Computed values

compound  case  method  remark  result
N adsorbed on Al/Sc-terminated Al3Sc(111)  1.1 × 10¹⁴ N atoms/cm², lowest-energy position  rev-vdW-DF2  -  lowest of three vibrational eigenfrequencies with only the N atom free to move 376 cm⁻¹; N vib. freq. (fixed host, 2nd highest of 3 modes) 580 cm⁻¹; largest of the three nitrogen vibration frequencies in the rigid-lattice approximation 601 cm⁻¹
the aqueous equilibrium [BiCl2(H2O)6]⁺ + Cl⁻ ⇌ [BiCl3(H2O)3] + 3 H2O  -  PBE0-D3(BJ)/SMD//B3LYP-D4 with 12 explicit outer waters  the same calculation in ωB97M-V/SMD missed its lab check; the method's mean absolute error on like measurements is 2.2 log units  log₁₀ K_bind (25 °C) 5.0
acetylacetone (enol) adsorbed on fluorinated monoclinic ZrO2(-111), with 18.0 F per nm²  coverage 0.75 per nm², intact  ωB97M-V//r2SCAN+rVV10  not checked against measurements; the surface is metastable, as it has a lower form; a bond of the surface opens  E_ad (negative values indicate attraction to the surface) -1.48 eV
bare Cu(111)  reaction Hf(OtBu)4 → Hf(OtBu)3* + OtBu* (Hf(OtBu)4 = tetrakis(tert-butoxo)hafnium) at a full inhibitor layer of butanethiol (bound by BuSH → C4H9S* + ½ H2; 6.1 per nm²), less one molecule per cell,, 1.48 nm² cell, gas at 10 Pa  transition-state theory on r2SCAN+rVV10  not checked against measurements; a surface atom is drawn up, over an unknown barrier; from a constrained structure, not a true saddle; the final products' energy is unknown; with estimated vibrations  log₁₀ of the net reaction rate per surface site (s⁻¹) at 150 °C, side reactions ignored -51.4; log₁₀ of the net reaction rate per surface site (s⁻¹) at 250 °C, side reactions ignored -42.4; log₁₀ of the net reaction rate per surface site (s⁻¹) at 350 °C, side reactions ignored -36.3
gaseous VCl3(SMe)  name: trichloro(methanethiolato)vanadium  ωB97X-D3(BJ)  -  Hirshfeld spin population on the methanethiolato ligand -0.07
Ir(CH2CHCH2)(CO)3* + O* → Ir(CO)3* + CH2CH(CH2)O* step on the (211) surface of Ir  -  r2SCAN+rVV10//rev-vdW-DF2  the same calculation in rev-vdW-DF2 missed its lab check; the barrier may be far too high, as the path may not begin at the reactant's lowest pose; only an estimate, as no saddle converged; further bonds break past the saddle  activation energy relative to the separately adsorbed reactants 1.53 eV
bixbyite diindium trioxide  Ni dopant on an In site, charge -1, spin 1, on the In site with 6 O at a mean 2.18 Å, about S6 symmetry, nucleus: O with 3 In at 2.11 to 2.19 Å and 1 Ni at 2.15 Å, 2.15 Å from the atom with the most spin, mean of 6 alike  r2SCAN on HSE06 geometries  in a test radical the isotropic part was over 25% off the all-electron value  isotropic hyperfine interaction with the oxygen-17 nucleus -20.0 MHz; ¹⁷O dipolar hyperfine coupling T (A∥ = a_iso + 2T) -4.29 MHz
NH2/NH-terminated β-Si3N4(0001) (6.0 NH2/nm², 6.0 NH/nm²)  etch step (*N)2(*NH)SiH + H2O(g) → (*N)2SiH(OH)···*NH2 (H2O adding across the Si-N back bond (to *NH)), 1.50 nm² surface cell  rev-vdW-DF2//r2SCAN+rVV10  not checked against measurements  adsorption energy of the pre-reaction complex (negative if exothermic) -0.39 eV; energy of the product state with respect to the non-interacting reactants 0.47 eV
a-InGaZnO (In:Ga:Zn = 4:2:3)  O atom (bonded to 2 In and 2 Zn; 2.68 Å from the defect) at an O vacancy (charge +2; the missing O was bonded to 2 In and 1 Ga; nearest metals In at 2.3 Å, In at 2.3 Å, Ga at 2.4 Å, Zn at 2.6 Å and Zn at 3.4 Å)  LAK on r2SCAN geometries  such values missed their lab check; a learned potential made the glass; the sign means little, as η is near 1  nuclear quadrupole coupling constant C_Q of ¹⁷O -2.72 MHz
magnesium monoxide  Fe dopant on a Mg site, lowest-energy structure taken separately for each charge  DFT-HSE06  the supercell may bias an open shell's anisotropy; not checked against measurements  ΔE_f (q = 0) at a hydrostatic volume change ΔV/V_0 = -1.5% 31 meV; ΔE_f (q = 0) at a hydrostatic volume change ΔV/V_0 = +1.5% -29 meV; change in defect formation energy at -2% biaxial strain in the (001) plane, most favorable orientation, charge state 0 39 meV; change in defect formation energy at +2% biaxial strain in the (001) plane, most favorable orientation, charge state 0 -96 meV; change in defect formation energy at -1% strain under uniaxial stress along [110] for charge state 0, most favorable orientation 7 meV; change in defect formation energy at +1% strain under uniaxial stress along [110] for charge state 0, most favorable orientation -25 meV
reaction Cu(acac)* → Cu* + acac* on Al-terminated θ-CuAl2(001)  acac: acetylacetonate  harmonic transition-state theory on RPBE//rev-vdW-DF2  the surface itself rearranges; the saddle has no imaginary mode on a rigid slab  log10 of the rate constant of the forward reaction in s⁻¹ at 200 °C 10.5; log10 of the rate constant of the forward reaction in s⁻¹ at 300 °C 10.9; log10 of the rate constant of the forward reaction in s⁻¹ at 400 °C 11.2; log10 of the reverse rate constant in s⁻¹ at 300 °C, per site at unit coverages 8.9
amorphous SiO2  reaction Si-O + CH3OH → Si-OCH3 + H-O of one molecule with one Si-O bond, at one 1.64 Å bond picked for a low transition state, with the attacked Si bonded to 4 O, and the leaving O to 2 Si at an angle of 128° to the bond  transition-state theory on r2SCAN+rVV10  not checked against measurements; a learned potential made the glass; no tunnelling or back reaction  common logarithm of the preexponential factor A in s⁻¹ (T = 900 °C, zero-point contribution included) 13.2